Simulation summary

* MoNb₂Zn in P4/mmm, #123: DFT-LDA DOS within ~0.4 eV of EF 0.601 states/eV per atom
* S₉SeSn₄Ti in Cm, #8, 2D sheet, 1 layer thick: HSE06+D3(BJ) (remark: doubtful: differences from other cells or methods may come from unequal k-meshes, smearings or other settings) calculated bandgap 1.18 eV
* FGaS, neutral Ga vacancy in a sheet, 48-atom simulation cell: r2SCAN+D3(BJ) (remark: doubtful) ionization potential 7.15 eV
* K₂PtSb₂ in Cmcm, #63, (100) facet, 13.8-Å-thick slab: DFT (PBEsol) E_surf 0.20 J/m^2
* FeNi₃Pd₂Pt₂ in P2/m, #10: rMS-RPBEl (remark: doubtful: it includes the strain energy of another functional's geometry) formation energy -0.10 eV per atom
* ScCuIn in P63/mmc, Nb substituting for Sc, 1 in 12: DFT-LDA DOS within ~0.4 eV of EF 0.654 states/eV per atom
* Au₁₈HfMn₂Ta₃ in I4mm, #107: DFT (PBEsol) average volume per atom 17.2 Å3/atom
* Br₂Pb₃S₂ in C2/m, #12, (110) facet, 8.0-Å-thick slab: r2SCAN meta-GGA ionization potential 5.79 eV
* FO₃SeY in P2₁/c, #14, (001) facet, 7.0-Å-thick slab: vdW-DF3-opt2 ionization potential 6.77 eV
* CdCsO₄TiTl in I4̄, #82: HSE06 hybrid DFT median of the optical transition energies 8.469 eV
* Bi₂Ge₂S₅ in P3̄m1, #164, 2D sheet, 1 layer thick: HSE06 hybrid DFT ionization potential 6.16 eV
* Nb₂S₈TaW in Imm2, #44: optB88-vdW DOS within ~0.4 eV of EF 0.565 states/eV per atom
* Ca6SeTe5 in C2/m: PET-MAD-S 1.6+D3(BJ) (machine-learned potential) bulk modulus 43 GPa
* Cr₂Pd₉Sc in P4/mmm, #123, neutral Pd vacancy (site 1 of 4), 48-atom cell, chemical potentials of the pure elements: MACE-MPA-0 (machine-learned potential) (remark: not the ground state) E_form 1.50 eV
* Pt₅SbSr in P1̄, #2: DFT (PBEsol) DOS within ~0.4 eV of EF 0.622 states/eV per atom
* europium hydride bromide in P4/nmm, #129, (100) facet, 4.1-Å-thick slab: DFT (PBEsol) magnetization M 2.33 μ_B/atom
* FePt₃V₂ in Cmmm, #65, (010) facet, 17.0-Å-thick slab: r2SCAN+rVV10 (remark: not the ground state; doubtful: the cells may be in different spin or electronic states, so their differences needn't come from the stated change) E_vac − EF 4.76 eV
* InMg₈ in I4/mmm, #139, neutral Mg vacancy (next to 2 In and 10 Mg), 27-atom simulation cell: r2SCAN+D3(BJ) DOS within ~0.4 eV of EF 0.396 states/eV per atom
* Au₄Ga₃La₂Si in C222, #21, Cu incorporated on the Au sublattice (site 1 of 3), substituted fraction x = 1/12: r2SCAN meta-GGA DOS within ~0.4 eV of EF 0.468 states/eV per atom
* MgSc4ZnO8 in R3m, In substituting for Zn, 1 in 4: HSE06 hybrid DFT (remark: doubtful: it includes the strain energy of another functional's geometry) substitution energy E_sub 1.96 eV
* Au₆CuIn₂ in P4₂/mnm, #136, (001) facet, 8.0-Å-thick slab: r2SCAN meta-GGA mean nearest-neighbor separation 2.714 Å, film thickness (nucleus to nucleus) 7.118 Å, minimum nearest-neighbour distance 2.576 Å
* C₄Mo₃NbTi₄ in R3m, #160: r2SCAN meta-GGA DOS within ~0.4 eV of EF 0.754 states/eV per atom
* Y4HfN5 in I4/m: PET-OMAD-S (machine-learned potential) (remark: without LO-TO splitting) highest Γ-point phonon frequency 518 cm-1
* CoGaZr₄ in P4/mcc, #124, (101) facet, 6.2-Å-thick slab: vdW-DF3-opt1 (remark: doubtful: it includes the strain energy of another functional's geometry) E_surf 1.88 J/m^2
* Se₂Te₃Zn₅ in Imm2, #44, (100) facet, 4.2-Å-thick slab: DFT (PBEsol) calculated minimum direct energy gap 2.427 eV
* Ge₄Ir₃La₂Rh in P4̄m2, #115, neutral H interstitial defect, 30-atom simulation cell: rev-vdW-DF2 DOS within ~0.4 eV of EF 0.547 states/eV per atom
* Al₂AsB₂N₃ in Cm, #8, (010) facet, 4.0-Å-thick slab: HSE06 hybrid DFT (remark: doubtful: a label or description may not fit the structure that was computed) ionization potential 5.04 eV
* Ag8Al in I4/mmm: PBEsol+D3(BJ) DOS within ~0.4 eV of EF 0.282 states/eV per atom
* Ni₄Si₄Ti₃ in C2/m, #12, Hf incorporated on the Ti sublattice (6-fold site), substituted fraction x = 1/9: r2SCAN meta-GGA calculated E_gap (HOMO-LUMO) 0.000 eV
* BaMgPdZn in R3m, #160, Cd incorporated on the Mg sublattice, substituted fraction x = 1/8: r2SCAN+D3(BJ) substitution energy E_sub -0.02 eV
* AgAl₄CoNi₂ in P4/mmm, #123: r2SCAN meta-GGA a-axis lattice constant 5.883 Å, unit-cell parameter c 2.946 Å
* Co₄RuZr₅ in P4/mmm, #123, (101) facet, 9.3-Å-thick slab: r2SCAN+rVV10 (remark: doubtful: it includes the strain energy of another functional's geometry) E_surf 2.67 J/m^2